{"compound": "MgSnSi2O7", "space_group": "C2, #5", "system": "substitutional Ge impurity at the Si site, 1 in 6", "method": "PBEsol", "substitution energy [eV]": 3.41}
{"compound": "SrCaAg", "space_group": "I4mm, #107", "method": "r2SCAN", "E_f [eV/atom]": -0.17}
{"compound": "CsRbY2Se4", "space_group": "P-6m2, #187", "method": "SevenNet-0 (machine-learned potential)", "C44 [GPa]": 15.83, "VRH Poisson's ratio": 0.288, "longitudinal wave velocity of the polycrystalline aggregate [km/s]": 3.471, "transverse acoustic velocity vT in polycrystalline form [km/s]": 1.893, "elastic Debye temperature θD [K]": 197.2}
{"compound": "FrKCl2", "space_group": "R-3m", "method": "PBEsol", "E_f [eV/atom]": -1.93}
{"compound": "NaBeP", "space_group": "P-6m2, #187", "method": "r2SCAN", "length of lattice vector a [Å]": 3.664, "c [Å]": 4.456}
{"compound": "Co3Sn4(0001) slab", "space_group": "R-3m, #166", "system": "8.8 Å film", "method": "PET-OMat-S (machine-learned potential)", "E_surf [J/m²]": 0.63}
{"compound": "VSe", "space_group": "Cmcm, #63", "system": "substitutional Na impurity at the vanadium site, 1 in 16", "method": "HSE06", "remark": "doubtful: the moment doesn't fit the electron count, so bands are partly filled on this k-mesh", "calculated largest eigenvalue gap in the neighborhood of the Fermi level [eV]": 2.100, "calculated energy gap between occupied and unoccupied states [eV]": 0.000, "total spin moment per cell [μ_B]": 2.25, "maximum spin magnetic moment on a single atom [μ_B]": 2.565}
{"compound": "Cu2NiO3", "space_group": "Pmmn", "system": "(100) surface, 3.9 Å film", "method": "HSE06", "remark": "not the ground state", "net magnetization [μB per atom]": 0.67}